DFT results

NiWO4 in P2/c by r²SCAN+U (remark: with a line 98% as strong at 551 cm⁻¹) -> position of the strongest infrared absorption line 740 cm^-1
CuCd2GaS4 in Cm by r2SCAN (remark: with a line 91% as strong at 234 cm⁻¹) -> position of the strongest infrared absorption line 256 cm^-1
Ba2CoGe2O7 in P-421m by r²SCAN+U (remark: with a line 97% as strong at 307 cm⁻¹) -> position of the strongest infrared absorption line 686 cm^-1
InGaSeS2 in Cmc21 by r2SCAN -> position of the strongest infrared absorption line 377 cm^-1, maximum IR mode intensity 312 km/mol per formula unit, total integrated infrared absorption intensity per unit volume 12.94 km/mol per Å³, strength of the most intense infrared absorption line normalised to the summed strength of all lines 20 %, maximum phonon frequency ω_max at the Gamma point (no NAC) 381 cm^-1